1. PbSiPAs in R3m, under 4 GPa: r2SCAN+rVV10 average electron speed at the Fermi level 10.83 10⁵ m/s
2. L12 Ni3Ge: WC average electron speed at the Fermi level 1.617 10⁵ m/s
3. ordered Ga0.5Al0.5 in R-3m, -2% biaxial strain parallel to (0001): LDA+SOC (remark: doubtful) average electron speed at the Fermi level 14.03 10⁵ m/s
4. L1₁-ordered PtCu, at the lattice parameters of NiPt: PBEsol average electron speed at the Fermi level 7.635 10⁵ m/s
5. AuBNCl in P3m1: rev-vdW-DF2 average electron speed at the Fermi level 1.783 10⁵ m/s
6. InBNSb in P3m1, +1.5% biaxial strain parallel to (11-20): PBEsol (remark: doubtful) average electron speed at the Fermi level 3.844 10⁵ m/s
7. HfNbN2 in P-6m2: SCAN (remark: doubtful) average electron speed at the Fermi level 4.657 10⁵ m/s
8. bcc Au: rev-vdW-DF2 (remark: doubtful) average electron speed at the Fermi level 13.93 10⁵ m/s